DFT results

compound & space group & case & functional & calculated electronic band gap [eV] \\
\hline
SrLaI$_4$ & C2/c & (001) face, 6.2 Å slab & PBEsol & 0.47 \\
Al$_5$P$_4$As & I$\bar{4}$ & (100) face, 4.4 Å slab & PBEsol & 0.16 \\